{"compound": "monoclinic Au₂P₂Se₆", "space_group": "C2/m", "method": "HSE06", "computed band gap [eV]": 0.00}
{"compound": "tetragonal CaHf(AsO₄)₂", "space_group": "I4̄m2", "method": "r2SCAN", "zz component of the Ca electric-field-gradient tensor in its principal axis system [×10²¹ V/m²]": 2.43, "EFG asymmetry parameter η at the Ca site": 0.00, "magnitude of e²qQ/h at the Ca site [MHz]": 2.40, "Ca NQR frequency ν_NQR (highest line) [MHz]": 0.513, "zz component of the Hf electric-field-gradient tensor in its principal axis system [×10²¹ V/m²]": -9.57, "EFG asymmetry parameter η at the Hf site": 0.00}
{"compound": "hexagonal LaAgGa", "space_group": "P6̄m2", "method": "r2SCAN", "rigidity modulus [GPa]": 26.2, "Young's modulus E [GPa]": 69.2, "Poisson ratio": 0.32, "density [g/cm³]": 7.30, "inverse volume compressibility [GPa]": 60.9, "elastic anisotropy (universal index)": 0.97}
{"compound": "SrPa2Se6", "space_group": "P-31m", "method": "HSE06", "computed direct band gap [eV]": 2.40, "computed SOC-corrected band gap [eV]": 2.15, "computed smallest direct gap including spin–orbit coupling (SOC) [eV]": 2.15}